NbHfCN (P4/mmm)
functional: DFT (PBEsol)
ΘD (elastic): 614.7 K